Calculated properties

formula; symmetry; system; theory; remark; net magnetic moment μ [μB/atom]; measured
Pd8Mn; I4/mmm; spins alternating (001) planes; PBEsol; -; 0.00; -
Ni4Pt4Cu; I4/mmm; +3% biaxial strain in the (110) plane; r2SCAN; -; 0.53; -
SnIrCoMg; F-43m; biaxially strained by +3% in the (110) plane; revTPSS; -; 0.15; -
FeLaO3; R-3c; AFM ↑↓↑↓; WC; -; 0.00; FeLaO3 (orthorhombic perovskite, Pnma): saturation moment per atom 0.0088 μB (single crystal, in a saturating field, weak ferromagnetic moment of canted antiferromagnet, bulk)
Ni5Fe2Nb; I4/mmm; -; SCAN+rVV10; -; 0.82; -
Pt2CoCr; P4/mmm; -; r2SCAN+SOC; doubtful: the cells may be in different spin or electronic states, so their differences needn't come from the stated change; 1.18; -
Cu8NiCoPt4; P2/m; -; PBEsol; -; 0.15; -
Ni7Hf; P-6m2; shear strain of +1.2% between the [1-100] and [0001] directions; r2SCAN; -; 0.27; -
Bi2NiO6; P42/mnm; ferromagnetic; HSE06; -; 0.22; -
Cu2PtMn; P4/mmm; at p = 2.5 GPa; PBEsol; -; 1.13; -
SnCdCu2O4; Imm2; -; r2SCAN; not the ground state; 0.25; -
Co6Rh3AgRu4; Pm; -; PBEsol; -; 0.82; -
VO2(R); -; uniaxial ε_[110] = +2.4%, ε⊥ = 0; PBEsol; -; 0.33; -
Fe2BaP4O14; C2/c; -; r2SCAN; not the ground state; 0.48; -
NiLi2O2; P-3m1; moments aligned in the same direction; PBEsol+SOC; -; 0.40; -
Mn3Pt; Pm-3n; spins parallel; PBEsol; -; 0.41; -
AgCo4Cu3; Cm; at the lattice parameters of Ir3Co4Ag; PBEsol; -; 0.84; -
Al2CoPt2; I4/mmm; -; PBEsol; -; 0.34; -
Cd3FeY10; P63/mmc; -; PBE; -; 0.00; -
RuPu; Pm-3m; uniaxial ε_[110] = +2.4%, ε⊥ = 0; PBEsol+SOC; doubtful; 1.93; -
Ni2MnNb; I4/mmm; magnetic moments in a 120° spiral; LDA; -; 0.00; -
Mn5B6; Cmmm; ferromagnetic; r2SCAN+rVV10; -; 1.03; -
SmSF; P4/nmm; at p = 8 GPa; mTASK; -; 1.67; -
FeVSb2O8F2; P-1; -; WC; -; 0.22; -